Computed values

| Crystal | Space group | Functional | Formation energy [eV/atom] | expt. |
|---|---|---|---|---|
| Pa₃NbS₄ | Pm-3m | r²SCAN | -1.50 | - |
| D022 TaNi3 | I4/mmm | r²SCAN | -0.34 | - |
| elpasolite Rb₂NaScF₆ | - | GGA-PBE | -3.31 | - |
| Li₂CrCl₄ | Cmce | r2SCAN+U | -1.74 | - |
| WRh₃ | P6₃/mmc | GGA-PBE | -0.28 | - |
| KZn2P2 | I4/mmm | r²SCAN | -0.39 | - |
| VTcF₇ | Cmmm | r2SCAN+U | -2.72 | - |
| NaNiAsO4 | R-3 | r2SCAN+U | -1.64 | - |
| MnS2 | Pnnm | r2SCAN+rVV10 | -0.71 | MnS2 (Pa-3): formation enthalpy -53.5 kcal/mol (298 K) |
| YbBe2N2 | Fddd | GGA-PBE | -0.94 | - |
| γ-cuprous bromide | F-43m | r2SCAN+D3 | -0.28 | formation enthalpy -104.6 kJ/mol (sphalerite) |
| V₆ReHg | Pm-3 | r²SCAN | -0.03 | - |